Calculated properties

compound; symmetry; system; method; remark; energy relative to the ordered Cmmm structure [meV atom⁻¹]
Ca2SiTe4; P2/m; -; r²SCAN-L; doubtful: it includes the strain energy of another functional's geometry; 179.4
Ba3CaTe2Se2; Ima2; -; PBEsol; -; -38.49
Y4BSeS2; Imma; Imma configuration, 46% heteroatomic pairs; HISS; doubtful: it includes the strain energy of another functional's geometry; 47.75
Na2PbI4; P2/m; -; B1WC; doubtful: it includes the strain energy of another functional's geometry; 40.65
BaCa3S4; Cmmm; ordered variant in P2/m; PET-OMat-S (machine-learned potential); -; 0.000
MgCd3O4; Cmmm; ordered variant in Imma; r²SCAN+D4; -; 0.000
Zr4C2NO; P2/m; -; SevenNet-l3i5 (machine-learned potential); -; -12.12
CaSnBi2O8; Cmm2; -; PBEsol; -; 6.505